Computed values

Calculations on C<sub>i</sub>-Ga<sub>Si</sub> in 4H-silicon carbide (4H polytype, charge 0, spin 1/2, on the quasi-cubic site of Si, about Cs symmetry, nucleus: Si with 4 C at 1.79 to 1.86 Å, 1.79 Å from the atom with the most spin, mean of 2 alike) with PBEsol on HSE06 geometries (remark: the isotropic part lacks core polarization) yield an isotropic ²⁹Si hyperfine coupling a of -80.8 MHz and an axial ²⁹Si hyperfine coupling b (A∥ = a + 2b) of -10.2 MHz.
With HSE06, we obtain for F<sub>i</sub>-Te<sub>Si</sub> in silicon (charge 0, spin 1/2, about C3v symmetry, nucleus: Si with 3 Si at 2.34 Å and 1 Te at 2.61 Å, with the most spin, mean of 3 alike) (remark: the cell is far too small for this state; sensitive to the k-mesh; the isotropic part lacks core polarization) an isotropic ²⁹Si hyperfine coupling a of -7.64 MHz and an axial ²⁹Si hyperfine coupling b (A∥ = a + 2b) of -6.19 MHz.